{"compound": "monoclinic barium bismuthate", "space_group": "C2/m", "system": "(001)-plane biaxial strain: -1%", "method": "SevenNet-l3i5 (machine-learned potential)", "total energy per atom referenced to zero strain [meV/atom]": 1.740, "average in-plane stress (σxx + σyy)/2 (tensile > 0) [GPa]": -1.626}
{"compound": "Ga3AlP3N", "space_group": "R3m", "method": "r²SCAN", "remark": "without LO-TO splitting", "maximum zone-center phonon frequency (no LO-TO splitting) [cm-1]": 594}
{"compound": "BaCdO2", "space_group": "P3121", "method": "HISS", "calculated minimum direct band gap [eV]": 3.676}
{"compound": "Ti3NbGa2N2", "space_group": "P3m1", "method": "LDA", "calculated band-gap energy [eV]": 0.00}
{"compound": "Ba2Cu3AgO4", "space_group": "C2/m", "method": "HSE06", "calculated band-gap energy [eV]": 2.86}
{"compound": "PdSnY₂", "space_group": "Amm2", "system": "constrained to the Y₂PdGe lattice", "method": "HSE06", "calculated band-gap energy [eV]": 0.00}
{"compound": "Ag₂SrTe₂", "space_group": "P-3m1", "method": "HISS+SOC", "remark": "doubtful: the cell is unstable against strain in DFT", "Voigt–Reuss–Hill shear modulus [GPa]": 11.43, "Hill-averaged Young's modulus [GPa]": 31.45, "elastic stiffness c11 [GPa]": 69.12, "elastic stiffness c12 [GPa]": 29.94, "elastic stiffness c13 [GPa]": 28.35, "elastic stiffness c33 [GPa]": 67.19}
{"compound": "AsIn₄Sb₃", "space_group": "I-42m", "method": "HSE06", "volume [Å³/atom]": 33.2}
{"compound": "BiCdNaSr", "space_group": "F-43m", "method": "mBJ", "remark": "doubtful: the gap is so narrow that the bands may be inverted", "hole effective mass (harmonic mean over directions) [m_0]": 0.141}
{"compound": "HfSi₂W", "space_group": "Imm2", "method": "r2SCAN+D3(BJ)-ATM+SOC", "ΔHf [eV atom⁻¹]": -0.19}
{"compound": "NiTa₃", "space_group": "Pm-3n", "method": "PET-OMat-S (machine-learned potential)", "softest optical mode frequency at q = 0 (negative if unstable) [cm-1]": 82.54}
{"compound": "Ga₆Si₅", "space_group": "R-3c", "method": "PET-MAD-S 1.6 (machine-learned potential)", "ΔHf [eV atom⁻¹]": 0.17}